DFT results

formula; space group; case; method; minimum He-Ni distance [Å]; minimum He-Al distance [Å]; distance from He to the nearest ideal Ni lattice site [Å]
Al1 Ni1; #221; He_i, energetically preferred site, He with 1 Ni and 1 Al neighbors; r2SCAN; 1.65; 1.73; 1.10